Calculated properties

Ga2AlP3 (space group I-4m2), (100) surface, 7.7 Å film by DFT (PBEsol) -> surface energy 0.91 J/m^2
(100)-oriented WMo surface (space group Cmmm), thickness t = 6.3 Å by vdW-DF-cx (remark: doubtful: it includes the strain energy of another functional's geometry) -> surface energy 4.20 J/m^2
(110)-oriented CsCl-type LiAg surface, thickness t = 8.9 Å by r2SCAN+D3(BJ) -> surface energy 0.97 J/m^2
Sc2InN3 (space group P21/m), (100) surface, 11.1 Å film by DFT (PBE) (remark: doubtful: it includes the strain energy of another functional's geometry) -> surface energy 2.35 J/m^2